DFT results

Calculations on a 6-layer stack of BN in Ab Bc Ab Bc Ca Bc stacking (sites lettered from the bottom, anions in capitals) with rev-vdW-DF2 (remark: not checked against measurements) yield a lattice constant (fixed at the monolayer value) of 2.509 Å, a potential step ΔV (upper minus lower vacuum) of 141.8 mV and an OOP 2D polarization (positive when pointing up) of 1.256 pC/m.

With LDA, we obtain for a bilayer of α-In2Se3-type Al2Se3 (fourfold side down) on α-In2Se3-type Al2Se3 (fourfold side up) sliding from AcBbA BcCaB to AcBbA CaAbC stacking (sites lettered from the bottom, anions in capitals) (remark: not checked against measurements) a lattice constant (fixed at the monolayer value) of 3.711 Å, a Δ(V_vac,top − V_vac,bottom) of -15.3 mV, a half the magnitude of the change in 2D out-of-plane polarization on switching of 0.068 pC/m, an interlayer shear strength of 254 MPa, a 2D elastic stiffness constant C11 of the monolayer of 102.8 N/m and a 2D elastic stiffness constant C12 of the monolayer of 31.6 N/m.

Calculations on an antiparallel bilayer of CdI2-type CaCl2 sliding from AbC AcB to AbC BaC stacking (sites lettered from the bottom, anions in capitals) with LDA (remark: not checked against measurements) yield a lattice constant (fixed at the monolayer value) of 3.986 Å, a Δ(V_vac,top − V_vac,bottom) of 177.0 mV, a half the magnitude of the change in 2D out-of-plane polarization on switching of 0.783 pC/m, an E_barrier for interlayer sliding of 16.59 meV per unit cell, a sliding energy barrier per unit area of 1.206 meV/Å² and an interlayer shear strength of 275 MPa.

Calculations on a parallel bilayer of CdI2-type ZnBr2 on HfSe2 sliding from AbC AbC to AbC BcA stacking (sites lettered from the bottom, anions in capitals, strained to a common lattice) with rev-vdW-DF2 (remark: not checked against measurements) yield an in-plane lattice parameter a of 3.738 Å, a Δ(V_vac,top − V_vac,bottom) of -47.2 mV and a half the magnitude of the change in 2D out-of-plane polarization on switching of 0.209 pC/m.

Calculations on a MoSSe homobilayer with atomic sequence Se-Mo-S-S-Mo-Se from the bottom, on the sliding pathway from AbA BcB to AbA CaC (under a vertical pressure of 2 GPa, sites lettered from the bottom, anions in capitals) with LDA (remark: not checked against measurements) yield a lattice constant (fixed at the monolayer value) of 3.182 Å, a Δ(V_vac,top − V_vac,bottom) of 265.2 mV, a half the magnitude of the change in 2D out-of-plane polarization on switching of 1.174 pC/m, an E_barrier for interlayer sliding of 35.41 meV per unit cell, a sliding energy barrier per unit area of 4.039 meV/Å² and an interlayer shear strength of 1112 MPa.

With LDA, we obtain for a PtSe2-supported PtSSe layer (S-Pt-Se bottom to top) under the AbC AcB → AbC BaC sliding transition (sites lettered from the bottom, anions in capitals, strained to a common lattice) (remark: not checked against measurements) an in-plane lattice parameter a of 3.636 Å, a Δ(V_vac,top − V_vac,bottom) of -235.7 mV, a half the magnitude of the change in 2D out-of-plane polarization on switching of 1.044 pC/m, a sliding energy barrier from AbC BaC stacking of 44.49 meV per unit cell, a sliding barrier per unit area out of AbC BaC stacking of 3.885 meV/Å² and a sliding energy barrier from AbC AcB stacking of 27.02 meV per unit cell.

Calculations on a bilayer of ZrSSe (S-Zr-Se from the bottom) on HfSe2 sliding from AbC AcB to AbC BaC stacking (sites lettered from the bottom, anions in capitals, strained to a common lattice) with rev-vdW-DF2 (remark: not checked against measurements) yield an in-plane lattice parameter a of 3.723 Å, a Δ(V_vac,top − V_vac,bottom) of -96.9 mV and a half the magnitude of the change in 2D out-of-plane polarization on switching of 0.429 pC/m.

Calculations on a bilayer of H-MoSeTe (Te-Mo-Se from the bottom) on H-MoSeTe (Se-Mo-Te from the bottom) sliding from AbA BaB to AbA CbC stacking (sites lettered from the bottom, anions in capitals) with rev-vdW-DF2 (remark: not checked against measurements) yield a lattice constant (fixed at the monolayer value) of 3.409 Å.

Calculations on a bilayer of ZrSSe (S-Zr-Se from the bottom) on PtSe2 sliding from AbC AbC to AbC BcA stacking (sites lettered from the bottom, anions in capitals, strained to a common lattice) with optB86b-vdW (remark: not checked against measurements) yield an in-plane lattice parameter a of 3.709 Å, a Δ(V_vac,top − V_vac,bottom) of -105.6 mV and a half the magnitude of the change in 2D out-of-plane polarization on switching of 0.468 pC/m.

Calculations on a 4-layer stack of GaSe in AbbA CaaC AccA CaaC stacking (sites lettered from the bottom, anions in capitals) with r2SCAN+rVV10 yield a lattice constant (fixed at the monolayer value) of 3.751 Å.

Calculations on the SnSSe/SnSe2 heterobilayer (SnSSe on top, ordered S-Sn-Se from the bottom) under interlayer sliding from AbC AbC to AbC BcA stacking (sites lettered from the bottom, anions in capitals, strained to a common lattice) with LDA (remark: not checked against measurements) yield an in-plane lattice parameter a of 3.732 Å, a Δ(V_vac,top − V_vac,bottom) of 114.0 mV, a half the magnitude of the change in 2D out-of-plane polarization on switching of 0.505 pC/m, a sliding barrier out of AbC AbC stacking of 49.78 meV per unit cell, an energy barrier per unit area for interlayer sliding away from AbC AbC stacking of 4.126 meV/Å² and an interlayer slip barrier from AbC BcA stacking of 4.90 meV per unit cell.

Calculations on a bilayer of α-In2Se3-type Ga2Te3 (fourfold side up) on α-In2Se3-type Ga2Te3 (fourfold side down) sliding from AbBcA BaCcB to AbBcA CbAaC stacking (sites lettered from the bottom, anions in capitals) with r2SCAN+rVV10 (remark: not checked against measurements; a layer's own planes slip at some shifts, so it may keep its form only by symmetry) yield a lattice constant (fixed at the monolayer value) of 4.093 Å, a Δ(V_vac,top − V_vac,bottom) of -143.4 mV, a half the magnitude of the change in 2D out-of-plane polarization on switching of 0.635 pC/m and an interlayer binding energy per unit area of 17.79 meV/Å².